{"compound": "(110)-oriented tetragonal NbAu4Ag surface", "space_group": "#123", "system": "8.1 Å thick film", "method": "HSE06", "computed band gap [eV]": 0.00}
{"compound": "tetragonal RhCo2", "space_group": "#129", "method": "PBEsol", "transverse speed of sound in a polycrystal [km/s]": 3.419, "elastic Debye temperature [K]": 501.9}
{"compound": "trigonal Y2GeCl2", "space_group": "#164", "system": "ultrathin sheet, 2 ML", "method": "r2SCAN+D3(BJ)", "cleavage energy [J/m²]": 0.23}
{"compound": "B2 CoGa", "space_group": "Pm-3m", "system": "Cd substituting for Ga, 1 in 16", "method": "r2SCAN", "remark": "doubtful: it includes the strain energy of another functional's geometry", "substitution energy [eV]": 1.47}
{"compound": "Pb2Sn8SeSTe8", "space_group": "Cmmm", "method": "rev-vdW-DF2", "remark": "doubtful", "energy of formation [eV per atom]": -0.40}
{"compound": "monoclinic GaBPSb", "space_group": "#8", "system": "Si-on-P substitution (next to 1 B), 1-in-6 replacement", "method": "PBEsol", "substitution energy [eV]": 0.93}
{"compound": "Na3BrI2", "space_group": "I4/mmm", "system": "(110) surface, 15.7 Å film", "method": "PET-OMAD-S (machine-learned potential)", "surface energy [J/m²]": 0.10}
{"compound": "Ti2Mo2Ru", "space_group": "I4/mmm", "method": "r2SCAN+D3(BJ)-ATM", "density of states within about 0.4 eV of the Fermi level [states/eV per atom]": 0.522}
{"compound": "VTe4", "system": "Mn-on-vanadium substitution in a sheet, 1-in-4 replacement", "method": "r2SCAN", "remark": "doubtful: the moment doesn't fit the electron count, so bands are partly filled on this k-mesh", "net spin moment of the cell [μB]": 7.393, "largest spin moment on one atom [μB]": 4.311}
{"compound": "(100)-oriented tetragonal CoAlGe surface", "space_group": "#129", "system": "11.7 Å thick film", "method": "SOGGA", "remark": "doubtful: the differences between the cells may be largely numerical noise or rounding", "work function [eV]": 4.74}
{"compound": "(111)-oriented cubic Ag3Te surface", "space_group": "#221", "system": "9.8 Å thick film", "method": "MS-PBEl", "work function [eV]": 4.43}
{"compound": "(100)-oriented tetragonal K4AgCl5 surface", "space_group": "#79", "system": "9.5 Å thick film", "method": "HSE06", "ionization potential [eV]": 6.14}
{"compound": "rhombohedral Zr2Ti2CrN5", "space_group": "#160", "system": "neutral vacant Zr site (site 2 of 2), 40-atom supercell, referenced to the pure elements", "method": "r2SCAN", "defect formation energy [eV]": 2.47}
{"compound": "(001)-oriented cubic Y3Fe4Ga4 surface", "space_group": "#217", "system": "10.9 Å thick film", "method": "PBEsol", "remark": "doubtful", "density of states within about 0.2 eV of the Fermi level [states/eV per atom]": 0.920, "spin polarisation near the Fermi level [%]": -0.26, "largest spin moment on one atom [μB]": 1.816}
{"compound": "orthorhombic ordered Mg0.75Cd0.25O", "space_group": "#31", "system": "Ga-on-Cd substitution, 1-in-4 replacement", "method": "r2SCAN", "computed widest gap near the Fermi level [eV]": 2.621, "computed gap between filled and empty levels [eV]": 0.000}
{"compound": "monoclinic CsKNH5", "space_group": "#8", "method": "r2SCAN", "remark": "doubtful", "hole mass (harmonic mean over directions) [m_e]": 7.279}